bare m-HfO2(-111), band of the antisymmetric Si-C stretch of CH3 bonded to Si (mixed with the rock of CH3 bonded to Si; skeletal bend at Si bonded to two C, N and O; one mode per cell) at the reacting site after the step SiMe2(NMe2)2 → SiMe2(NMe2)* + NMe2*, 1.3 nm² surface cell; r²SCAN+rVV10 (remark: the product may have lower forms); mean length of the stretching bonds: 1.851 Å; Cartesian force constant between the bond's two atoms (along the bond): 15.7 eV/Å²; share of the named motion in the band: 57 %
hydroxylated α-Al2O3(0001) surface with 15.3 bridging OH groups per nm², band of the bend of OH bonded to two Al (the 2nd highest in wavenumber of 3 such; 3 modes per cell) at the reacting site after the step Ru(chd)(CO)3 → Ru(chd)(CO)2* + CO (chd = 1,3-cyclohexadiene), 1.4 nm² surface cell; PBEsol (remark: not checked against measurements; the product may have lower forms; less sure, as it couples to atoms that were held); infrared intensity (per cell, field normal to the surface): 33 km/mol